Calculated properties

ErCo₂B₂ in I4/mmm was studied in r²SCAN (remark: 4f moments left out), where its net magnetization equals 0.00 μ_B/atom.